First-principles data

We ran MACE-MPA-0 (machine-learned potential) on Cr substituting for Ni in Ni (space group Fm-3m) (1 in 27) and found that its substitutional energy is 0.10 eV.
We ran r²SCAN on a Ge dopant on an In site in Ti2Ir2Co2ZnIn (space group P-4m2) (substitution level 1/4) and found that its substitutional energy is -0.76 eV.
We ran GGA-PBEsol on a Sn dopant on a Zr site (next to 3 C and 3 N) in Zr2TiCN2 (space group P3m1) (substitution level 1/8) and found that its substitutional energy is 5.89 eV.
When a La dopant on a Sr site in SrYZn2Ga2 (space group C2/m) (substitution level 1/4) is calculated with HSE, the substitutional energy is -0.40 eV.
When an Ag dopant on an In site in wolframite-type indium vanadate (substitution level 1/4) is calculated with HSE (remark: doubtful: it includes the strain energy of another functional's geometry), the substitutional energy is 6.07 eV.
When a Tl dopant on a Hg site in Mg2HgSe3 (space group Cc) (substitution level 1/6) is calculated with HSE, the substitutional energy is 0.68 eV.
We ran HSE on a P dopant on a Ge site (site 1 of 11) in SnGe11 (space group Pm) (substitution level 1/44) (remark: doubtful: it includes the strain energy of another functional's geometry) and found that its substitutional energy is 0.67 eV.
We ran r²SCAN on a Sc dopant on an Ag site in PtAg3 (space group Pm-3m) (substitution level 1/24) and found that its substitutional energy is -2.52 eV.
When Cu substituting for In in YInO3 (space group P63cm) (1 in 6) is calculated with GGA-PBEsol, the substitutional energy is 3.30 eV.
When Ca substituting for Mg in MgYSn2 (space group P4/mmm) (1 in 8) is calculated with GGA-PBEsol, the substitutional energy is -0.34 eV.
We ran r²SCAN on a Pb dopant on a Bi site in Sc4BiAs2 (space group P2_1/m) (substitution level 1/4) and found that its substitutional energy is 0.52 eV.
We ran LDA on La substituting for Y in YGa3 (space group Pm-3m) (1 in 8) (remark: doubtful: it includes the strain energy of another functional's geometry) and found that its substitutional energy is 0.57 eV.
When a Nb dopant on a Si site in barium disilicide (space group P4_332) (substitution level 1/16) is calculated with GGA-PBEsol, the substitutional energy is 2.35 eV.
When Bi substituting for Sb in Ga4GeSb2Se (space group I-42m) (1 in 10) is calculated with SCAN+rVV10 (remark: doubtful: it includes the strain energy of another functional's geometry), the substitutional energy is 0.42 eV.
We ran vdW-DF2 on a Cd dopant on an In site (4-fold site) in Sr2Pd2In3 (space group C2/m) (substitution level 1/12) (remark: doubtful: it includes the strain energy of another functional's geometry) and found that its substitutional energy is -0.03 eV.
We ran HSE on a Ca dopant on a Sr site in SrNi2Si2N (space group I4/mmm) (substitution level 1/5) and found that its substitutional energy is -0.09 eV.
We ran r²SCAN on a Hf dopant on a Ti site in cubic titanium trifluoride (substitution level 1/8) (remark: doubtful) and found that its substitutional energy is -0.54 eV.
When P substituting for S in HgZnC4N4S4 (space group P1) (1 in 8) is calculated with GGA-PBEsol (remark: doubtful: it relaxed to a cell whose proportions differ from the given one's by over 8%), the substitutional energy is 1.61 eV.
We ran GGA-PBEsol on Ca substituting for Sc in AlB2-type ScB2 (space group P6/mmm) (1 in 8) and found that its substitutional energy is 2.79 eV.
We ran r²SCAN on O substituting for S in TiS (space group P-6m2) (1 in 18) (remark: doubtful) and found that its substitutional energy is -0.69 eV.
We ran GGA-PBEsol on an As dopant on a Sb site in Ca2BiSbO6 (space group R-3) (substitution level 1/4) and found that its substitutional energy is 0.96 eV.
We ran r2SCAN+D3(BJ)-ATM on a Br dopant on a S site (site 1 of 7) in Mo2V2S7Se (space group P1) (substitution level 1/14) and found that its substitutional energy is -0.14 eV.
We ran GGA-PBEsol on a vanadium dopant on a Ti site in Heusler TiCu2Al (substitution level 1/8) and found that its substitutional energy is 1.24 eV.
We ran vdW-DF2 on Mg substituting for Zn in SrPtZn (space group P63/mmc) (1 in 8) (remark: doubtful: it includes the strain energy of another functional's geometry) and found that its substitutional energy is 0.01 eV.